an O vacancy with 2 N in place of 2 O beside it near the interface of amorphous HfO2 on amorphous In2O3 (2.4 angstroms inside the In2O3 (amorphous) from interface 1) was studied in HSE06 (remark: one site in one model; the glass itself may hold the carrier; the defect moves or rebonds away from this site; an unsure charge correction; this method missed its lab check), where its E(+6/+5) − EV, with EV of amorphous In2O3 equals 1.47 eV.